Simulation summary

compound  system  method  remark  isotropic hyperfine parameter a for ⁴⁷Ti [MHz]  ⁴⁷Ti anisotropic hyperfine coupling b (A∥ = a + 2b) [MHz]
4H-silicon carbide  titanium–gallium complex (Ti_Si–Ga_Si), 4H polytype, charge 0, spin 1/2, on the hexagonal site of Si and the quasi-cubic site of Si, about Cs symmetry, nucleus: Ti with 4 C at 1.97 to 2.01 Å, part of the defect, 3.7 Å from the atom with the most spin  r2SCAN on HSE06 geometries  transition-metal guests' couplings missed their lab check; probably depends on the cell's size; in a test radical the isotropic part was over 25% off the all-electron value  0.28  -0.09